crystal & symmetry & system & experiment & functional & remark & result \\
\hline
SrRhSn & P4/nmm, tetragonal & - & - & HSE06 & - & calculated bandgap 0.00 eV \\
Ta2NbMo2S10 & P1, triclinic & Sb dopant on a S site (site 5 of 10), 1 out of 20 & - & r²SCAN+rVV10+SOC & - & density of states within about 0.4 eV of the Fermi energy 0.386 states/eV per atom \\
SrV3O8 & C2/m, monoclinic & - & - & SOGGA & - & net magnetization 0.08 μB/atom \\
Fe3O4 & Amm2 & Ca substituting for Fe (site 1 of 2), 1 in 18 & - & r2SCAN & - & spin polarisation near the Fermi level 1.53 %; net spin magnetization integrated over the cell 4.442 μB; largest single-site spin moment (m_max) 3.909 μB \\
SnTeS4 & P2/m, monoclinic & ultrathin sheet, 2-layer stack & - & PET-OMat-S+D3(BJ) (machine-learned potential) & - & cleavage energy 0.33 J/m² \\
Mn2Fe5Co & R3m, rhombohedral & - & - & r2SCAN & - & unit cell dimension a 2.421 Å; c 47.48 Å \\
hexagonal InGaO3 & P63/mmc, hexagonal & Re dopant on a Ga site, 25% Re substitution & - & PBEsol+SOC & doubtful & net spin magnetization integrated over the cell 0.377 μB; largest single-site spin moment (m_max) 0.307 μB; highest atom-resolved orbital moment mL in absolute value 0.164 μB \\
lithium orthotantalate & P2/c, monoclinic & neutral vacant Li site (site 6 of 6), 48-atom cell, chemical potentials of the pure elements & - & HSE06 & doubtful: it includes the strain energy of another functional's geometry & formation enthalpy 5.86 eV \\
ordered Ba1.5Ca0.5AuO2Cl & Pm, monoclinic & - & - & HSE06 & - & calculated bandgap 3.58 eV \\
TaSiTe & P4/nmm, tetragonal & neutral Si-on-Ta antisite, periodic cell with 24 atoms & - & rVV10 & - & density of states within about 0.4 eV of the Fermi energy 0.410 states/eV per atom \\
ordered Cd0.5Zn0.5S & I-4m2, tetragonal & Se dopant on a S site (next to 2 Cd and 2 Zn), 1 out of 16 & - & HSE06 & - & calculated largest gap near EF 2.352 eV; calculated energy of the lowest unoccupied state relative to the highest occupied state 2.352 eV \\
MgPt4Ni4 & I4/mmm, tetragonal & - & - & PBEsol & - & elastic stiffness coefficient c13 178.3 GPa; elastic stiffness coefficient c33 290.6 GPa; elastic stiffness coefficient c44 136.3 GPa; maximum zone-centre vibrational frequency of the computational cell 364.1 cm^-1; largest single-site spin moment (m_max) 0.395 μB; ν (Hill average) 0.310 \\
IrRuPt8Ni2Si8 & Pm, monoclinic & - & - & r²SCAN+rVV10 & - & density of states within about 0.4 eV of the Fermi energy 0.399 states/eV per atom \\
zinc selenide (11-20) & R3m, rhombohedral & thickness t = 4.0 Å & ZnSe (F-43m): ionisation energy 6.82 eV (vacuum-cleaved surface) & r2SCAN & - & ionization energy 6.19 eV \\
A-lanthanum oxide (10-11) & - & thickness t = 8.9 Å & - & r²SCAN+D3(BJ)-ATM+SOC & doubtful: it includes the strain energy of another functional's geometry & surface formation energy 1.37 J/m² \\
TiVAl2 & I4/mmm, tetragonal & neutral Ti-on-vanadium antisite, periodic cell with 36 atoms & - & rev-vdW-DF2 & - & density of states within about 0.4 eV of the Fermi energy 0.742 states/eV per atom \\
tungsten trioxide & P-421m, tetragonal & Au dopant on a W site, 12.5% Au substitution & - & EV93 & - & largest single-site spin moment (m_max) 0.095 μB \\
CsLiCdTe2 & I-4m2 & - & - & HSE06 & - & calculated minimum direct band gap 2.384 eV \\
Ti2Nb2Mo2CoCu & P-4m2 & - & - & r2SCAN & - & net magnetization 0.14 μB/atom \\
NiTeO4 & P-1 & - & - & mBJ & - & largest single-site spin moment (m_max) 1.798 μB \\
PtFeO2 & - & (11-20)-cut slab, ~8 Å thick, indexed on the ordered crystal's axes, outermost Fe replaced by Ni & - & PBEsol & - & net magnetization 0.22 μB/atom \\
Si4C & C2, monoclinic & neutral vacant C site, supercell size: 40 atoms, chemical potential limit: Si-rich & - & LDA & doubtful: it includes the strain energy of another functional's geometry & formation enthalpy 2.24 eV \\
Rb2LiRhH6 & P-3m1, trigonal & neutral vacant Li site, periodic cell with 60 atoms & - & LDA & - & net spin magnetization integrated over the cell 1 μB; largest single-site spin moment (m_max) 0.259 μB \\
aluminum sulfide & Cmc21, orthorhombic & - & - & PET-OMat-S+D3(BJ) (machine-learned potential) & - & bulk modulus 46 GPa \\